K2PbMgCl6 (P21/c) by r2SCAN+rVV10 => Mg–Cl nearest-neighbor distance 2.50 Å, Pb–Cl nearest-neighbor distance 2.86 Å, K–Cl nearest-neighbor distance 3.09 Å
orthorhombic Y3MgIr3Zn2 (#38) by r2SCAN meta-GGA => imaginary part of the interband dielectric function at 0.5 eV 37, imaginary part of the interband dielectric function at 0.75 eV 41, imaginary part of the interband dielectric function at 1 eV 36, imaginary part of the interband dielectric function at 1.25 eV 40, imaginary part of the interband dielectric function at 1.5 eV 33, imaginary part of the interband dielectric function at 2 eV 22
MgWO3(TeO3) (R3) by r2SCAN+rVV10 => average net Bader charge per Mg atom 1.76 e, average net Bader charge per W atom 3.03 e, average net Bader charge per Te atom 2.48 e, average net Bader charge per O atom -1.21 e
monoclinic CaY3Zr2N6 (#12) by r2SCAN meta-GGA => unscreened Drude plasma frequency ħω_p 3.81 eV, lowest principal unscreened plasma frequency 3.25 eV, position of the lowest plasmon resonance 1.46 eV, width Δ(ħω) of the transparency band above the plasmon 0.70 eV, solar energy absorption of an opaque layer 63 %, light transmittance τv of a 10 nm layer 75 %